DFT results

Calculations on the gas-phase reaction Rh(iPr-amd)(CO)2 + H2 → RhH(CO)2 + HiPr-amd (iPr-amd: N,N'-diisopropylacetamidinato) with transition-state theory on r2SCAN-D4//PBE0-D3(BJ) (remark: not checked against measurements; the saddle lies below the separated products; oxidative addition wasn't searched) yield a log10 of the pseudo-first-order rate constant in s⁻¹ at 100 Pa of co-reactant and 200 °C of -5.2, a log10 of the pseudo-first-order rate constant in s⁻¹ at 100 Pa of co-reactant and 300 °C of -3.6 and a log10 of the pseudo-first-order rate constant in s⁻¹ at 100 Pa of co-reactant and 400 °C of -2.5.
With CCSD(T)//ωB97X-D3(BJ), we obtain for the gas-phase dissociative ionization e⁻ + TeBr2 → TeBr⁺ + Br + 2 e⁻ (remark: not checked against measurements) a 0 K thermochemical threshold energy of 10.67 eV.